Simulation summary

AgRbCs2(101) surface (P21/m, monoclinic) / r2SCAN / work function Φ: 1.78 eV
Na2As (I4/mcm) / r2SCAN / lowest of the three principal plasma energies: 1.22 eV / ratio of the second-largest to the largest principal plasma energy: 0.18 / solar absorptance αs (flat surface): 55 % / visible light transmittance of a film 10 nm thick: 72 % / Q_LSP (−ε′/ε″) at 555 nm: 0.00 / optical reflectivity at a wavelength of 555 nm: 48 %
BeZnO2 (P41212, tetragonal) / r2SCAN / volume: 9.3 A^3/atom
Be2AsN3(112) surface (Imm2, orthorhombic) / r2SCAN (remark: may be polar) / surface energy σ: 1.95 J m⁻²
LaNdZr2O7 (Imma) / r2SCAN / B0: 173 GPa
Al6Co5Fe5Si4 (P4/m, tetragonal) / r2SCAN / ΔHf: -0.41 eV/atom
BaSiC (F-43m) / r2SCAN / ΔHf: 0.31 eV/atom
Ga4ZnHg3Cs4Te12(110) surface (C2/c, monoclinic) / r2SCAN / surface energy σ: 0.21 J m⁻²
CoMnSi3 (Pbcn, orthorhombic) / Meep, on r2SCAN with the gap of HSE06 / WGP ER (λ = 365 nm): 38.3 dB / wire-grid transmission for the passed polarisation at 365 nm: 62 %
WLi2N2 (P63/mmc, hexagonal), temperature: 300 / Boltzmann equation in the hybrid HSE06 / direction-averaged lattice thermal conductivity κ_lat at 300 K from the HSE06 phonon BTE: 71.29 W/m-K / HSE06 Boltzmann-transport lattice thermal conductivity κl along the poorest-conducting direction at 300 K: 13.79 W/m-K / ratio of κL along the most conductive direction to that along the least conductive at 300 K (Boltzmann transport, HSE06): 7.25 / phonon ⟨Γ/ω⟩ at 300 K (HSE06, BTE): 0.33 % / fractional contribution of the wave-like channel to κph at T = 300 K (BTE, HSE06 force constants): 0.15 %
GaLiO2 (P41212, tetragonal) / HSE06 / calculated direct band gap: 5.12 eV [measured: GaLiO2 (orthorhombic, Pna21): band gap = 5.6 eV]
Zr3Ru2CuIn3 (P-62m) / r2SCAN / B0: 142 GPa